{"compound": "(0 0 1) monoclinic VMo4 surface", "space_group": "#12", "system": "8.0 Å thick", "method": "LDA", "work function φ [eV]": 4.24}
{"compound": "(1 1 0) tetragonal Ti4WRu3 surface", "space_group": "#123", "system": "8.6 Å thick", "method": "HSE", "work function φ [eV]": 4.68}
{"compound": "(0001) rhombohedral Ca2Pd6Si surface", "space_group": "#166", "system": "10.1 Å thick", "method": "HSE", "work function φ [eV]": 4.37}
{"compound": "Ba4PdAu", "space_group": "C2/c", "system": "(001) surface, 6.4 Å film", "method": "optB88-vdW", "work function φ [eV]": 1.30}
{"compound": "(1 1 0) tetragonal MgHfZrAg surface", "space_group": "#99", "system": "4.5 Å thick", "method": "GGA-PBEsol", "work function φ [eV]": 3.71}
{"compound": "(1 1 0) tetragonal Ca4Ga2N surface", "space_group": "#141", "system": "8.4 Å thick", "method": "HISS", "work function φ [eV]": 2.62}
{"compound": "(1 1 0) tetragonal BaCaZn surface", "space_group": "#129", "system": "5.4 Å thick", "method": "BEEF-vdW", "work function φ [eV]": 2.73}
{"compound": "VRu", "system": "thin film exposing the (110) face, t ≈ 13 Å, outermost Ru atoms replaced with Co", "method": "GGA-PBEsol", "work function φ [eV]": 4.35}
{"compound": "LaPtPdIn", "space_group": "R3m", "system": "(11-20) surface, 4.6 Å film", "method": "r²SCAN", "work function φ [eV]": 3.79}
{"compound": "Nb2Ru", "system": "(001) film, about 10 Å thick", "method": "HISS", "work function φ [eV]": 4.21}
{"compound": "(1 0 1) tetragonal Ba3Ni2O6 surface", "space_group": "#139", "system": "7.6 Å thick", "method": "BEEF-vdW", "work function φ [eV]": 4.45}
{"compound": "(1 1 0) tetragonal TiTaWRu surface", "space_group": "#99", "system": "13.3 Å thick", "method": "GGA-PBEsol", "work function φ [eV]": 4.63}
{"compound": "BaInGe", "space_group": "P3m1", "system": "(11-20) surface, 11.4 Å film", "method": "GGA-PBEsol", "work function φ [eV]": 3.57}
{"compound": "(1 1 0) tetragonal La2O surface", "space_group": "#123", "system": "5.1 Å thick", "method": "r2SCAN+SOC", "work function φ [eV]": 2.33}
{"compound": "EuVO4", "system": "thin film exposing the (001) face, t ≈ 11 Å, outermost O atoms replaced with S", "method": "HSEsol", "remark": "doubtful: this k-mesh is coarse for a metal", "work function φ [eV]": 5.42}
{"compound": "Mn2Bi3", "system": "thin film exposing the (0001) face, t ≈ 9 Å, outermost Mn atoms replaced with Ti", "method": "GGA-PBEsol", "work function φ [eV]": 3.58}
{"compound": "Ta8Cr", "space_group": "I4/mmm", "system": "(110) surface, 6.9 Å film", "method": "vdW-DF3-opt2", "work function φ [eV]": 5.00}
{"compound": "(10-11) rhombohedral Ni3Sn4 surface", "space_group": "#166", "system": "10.5 Å thick", "method": "r²SCAN", "work function φ [eV]": 4.51}
{"compound": "Mg3Y3Rh2Zn", "space_group": "P-62m", "system": "(10-10) surface, 6.4 Å film", "method": "r²SCAN", "work function φ [eV]": 3.16}
{"compound": "(1 1 0) tetragonal Sc3NiZn2 surface", "space_group": "#123", "system": "4.6 Å thick", "method": "GGA-PBEsol", "work function φ [eV]": 3.51}
{"compound": "(1 1 0) tetragonal ScHfIr2 surface", "space_group": "#123", "system": "4.4 Å thick", "method": "optB88-vdW", "work function φ [eV]": 4.21}
{"compound": "ScRh3", "space_group": "Pm-3m", "system": "(311) surface, 7.0 Å film", "method": "vdW-DF2", "work function φ [eV]": 4.56}
{"compound": "rhombohedral LuHCl", "space_group": "#166", "system": "2D form, 2-layer", "method": "optPBE-vdW", "work function φ [eV]": 3.35}
{"compound": "(0 1 0) tetragonal IrRhGe4 surface", "space_group": "#141", "system": "8.3 Å thick", "method": "HSE", "work function φ [eV]": 4.68}
{"compound": "(0001) rhombohedral Au2AgZn4 surface", "space_group": "#166", "system": "20.7 Å thick", "method": "GGA-PBEsol", "work function φ [eV]": 4.23}
{"compound": "(0 0 1) anti-rutile Ti2N surface", "system": "4.5 Å thick", "method": "BLYP", "work function φ [eV]": 2.59}
{"compound": "CsMo3Te3", "system": "thin film exposing the (10-10) face, t ≈ 9 Å, outermost Cs atoms replaced with Na", "method": "GGA-PBEsol", "remark": "doubtful", "work function φ [eV]": 3.80}
{"compound": "(0 0 1) monoclinic NiCu2Sn4 surface", "space_group": "#12", "system": "10.3 Å thick", "method": "GGA-PBEsol", "work function φ [eV]": 4.34}
{"compound": "(1 0 0) triclinic Ni8SnAs2 surface", "space_group": "#2", "system": "8.2 Å thick", "method": "r²SCAN", "work function φ [eV]": 4.72}
{"compound": "(1 1 0) tetragonal HfTiCoIn surface", "space_group": "#99", "system": "8.4 Å thick", "method": "vdW-DF2", "work function φ [eV]": 4.38}
{"compound": "ScTiIr", "system": "thin film exposing the (001) face, slab thickness of about 8 Å, indexed in the ordered cell, Sc atoms nearest the surface replaced with Zr", "method": "r²SCAN", "work function φ [eV]": 3.38}
{"compound": "(11-20) rhombohedral Fe2CoNi surface", "space_group": "#160", "system": "7.4 Å thick", "method": "HSE", "remark": "doubtful: the cells may differ in a second way, such as a distortion that only some of them made, so their differences needn't come from the stated change", "work function φ [eV]": 3.98}